First-principles data

Crystal & Case & Theory & Remark & Segregation energy from a substitutional site in bulk Ir (negative if bound) (most stable site) [eV] \\
\hline
P impurity at the Σ7 (321)[-111] symmetric tilt grain boundary of face-centered cubic Ir & A = 0.83 nm² per solute & DFT-r2SCAN & this method missed its lab check & -2.00 \\